Calculated properties

1. CoNi4Si10 (space group #166), +1% uniaxial strain along [0001]: DFT (PBEsol) density of electronic states g(E) within roughly 0.4 eV on either side of the Fermi level 0.234 states/eV per atom, energy difference ΔE with respect to the unstrained lattice 1.009 meV/atom, axial stress under uniaxial loading (tensile positive) 2.425 GPa
2. Pb3Ge13 (space group #156), +0.75% shear strain between [1-100] and [0001]: DFT (PBE) density of electronic states g(E) within roughly 0.4 eV on either side of the Fermi level 0.182 states/eV per atom, energy difference ΔE with respect to the unstrained lattice 0.107 meV/atom, shearing stress (τ) 0.170 GPa
3. RuCo2NiSi8 (space group #8), +2% uniaxial strain along [001], other dimensions held: DFT (r2SCAN) density of electronic states g(E) within roughly 0.4 eV on either side of the Fermi level 0.329 states/eV per atom
4. MoReS4 (space group #164): r2SCAN+rVV10 density of electronic states g(E) within roughly 0.4 eV on either side of the Fermi level 0.433 states/eV per atom
5. ordered MnTe0.5Se0.5 (space group #187), at 3 GPa: DFT (PBEsol) density of electronic states g(E) within roughly 0.4 eV on either side of the Fermi level 0.834 states/eV per atom, degree of spin polarisation around EF -56.37 %, maximum spin magnetic moment on a single atom 4.078 Bohr magnetons
6. Ti2NbCo8Cu (space group Pmm2), +1% biaxial strain in the (001) plane: DFT (PBEsol) density of electronic states g(E) within roughly 0.4 eV on either side of the Fermi level 1.366 states/eV per atom, energy difference ΔE with respect to the unstrained lattice 2.585 meV/atom, half-trace of the in-plane stress tensor (compression negative) 3.585 GPa
7. Sn15C (space group #38): DFT (PBE) density of electronic states g(E) within roughly 0.4 eV on either side of the Fermi level 0.194 states/eV per atom
8. W5GeSi2 (space group Ima2): vdW-DF2 (remark: doubtful: the average over energy may be far from the value at the Fermi level itself, and can even change the other way) density of electronic states g(E) within roughly 0.4 eV on either side of the Fermi level 0.570 states/eV per atom